Q: What does DFT-r2SCAN give for a Zn atom (bonded to 4 O; 4.00 Å from the defect) at an O vacancy (charge 0; the missing O was bonded to 1 In and 2 Ga; nearest metals Ga at 1.9 Å, In at 2.2 Å, Ga at 3.0 Å, In at 3.0 Å and Zn at 3.5 Å) in amorphous InGaZnO<sub>4</sub> (remark: such values missed their lab check; a learned potential made the glass; includes a lasting rearrangement of the glass; the sign means little, as η is near 1)?
A: The C_Q (e²qQ/h) of ⁶⁷Zn is 30.1 MHz and the quadrupolar asymmetry is 0.94.